Simulation summary

When a (211)-oriented surface of Fe$_{7}$Pt in No. 229 is calculated with r²SCAN, the surface formation energy is 2.50 J/m^2.
When the (01-12) surface of SrGa2Sb2O7 in R32 is calculated with r²SCAN+rVV10 (remark: perhaps lowered by a distortion), the surface formation energy is 0.89 J/m^2.
When a (01$\bar{1}$5)-oriented surface of MgZr$_{2}$ in No. 166 is calculated with r²SCAN+rVV10, the surface formation energy is 1.53 J/m^2.
We ran r²SCAN+rVV10 on the (0001) surface of YCuTe2 in P3m1 (remark: may be polar) and found that its surface formation energy is 0.41 J/m^2.